| Compound | Symmetry | System | Method | Average DOS within approximately ±0.4 eV of the Fermi level [states/eV per atom] |
|---|---|---|---|---|
| Ti₃Hf₄CN₆ | R3m, no. 160 | S(N) defect (site 2 of 6), 5.56% S substitution | v2-sregTM | 0.352 |